formula & space group & method & enthalpy of formation [eV atom⁻¹] \\
\hline
TbFe6In4Si2 & P6/mmm & PBE & -0.20 \\
La2PbTiO6 & I4/m & MACE-MPA-0 (machine-learned potential) & -2.83 \\